Calculated properties

LaPd$_3$Zn$_2$ (space group P6/mmm) by r2SCAN meta-GGA => average partial charge on lanthanum by Bader partitioning 1.61 e, average partial charge on palladium by Bader partitioning -0.66 e, average partial charge on zinc by Bader partitioning 0.18 e
EuAg2 (space group Imma) by r2SCAN meta-GGA => average partial charge on europium by Bader partitioning 1.29 e, average partial charge on silver by Bader partitioning -0.65 e
Tl$_2$Nb$_3$Cl$_9$ (space group C2/m) by r2SCAN+rVV10 => average partial charge on thallium by Bader partitioning 0.77 e, average partial charge on niobium by Bader partitioning 1.39 e, average partial charge on chlorine by Bader partitioning -0.63 e
KAgBeBr$_4$ (space group P2$_1$/m) by r2SCAN+rVV10 => average partial charge on potassium by Bader partitioning 0.86 e, average partial charge on silver by Bader partitioning 0.55 e, average partial charge on beryllium by Bader partitioning 1.69 e, average partial charge on bromine by Bader partitioning -0.77 e